Computed values

CoSbS [P213], neutral Sb vacancy, 24-atom cell / DFT (PBEsol) (remark: doubtful: the moment doesn't fit the electron count, so bands are partly filled on this k-mesh) / net spin magnetisation per cell 0.804 μB / maximum spin magnetic moment on a single atom 0.193 μB
In2GaAs3 [P3m1], neutral Ga vacancy, 24-atom cell, from the pure elements / PET-OMat-S (machine-learned potential) / energy of formation 2.9 eV